First-principles data

Compound & Symmetry & Method & Remark & Formation energy [eV per atom] \\
\hline
InGa3Al2P6 & P-4m2 & PBEsol & - & -0.4 \\
LaYAl2O6 & P-3m1 & SevenNet-0 (machine-learned potential) & - & -3.2 \\
CuHgCl4 & P-4m2 & PBE+D3(BJ) & - & -0.6 \\
monoclinic Ca₆AuIn & C2/m & WC & doubtful: it includes the strain energy of another functional's geometry & -0.3 \\
InBaH3 & Pm-3m & PBEsol & - & -0.1 \\
tetragonal WGeSi & I4mm & r²SCAN+SOC & doubtful: it includes the strain energy of another functional's geometry & 0.0 \\
zinc blende SiGe & - & PBEsol & - & 0.0 \\
tetragonal Ga₂Te₅ & I4/m & PBE & - & -0.2 \\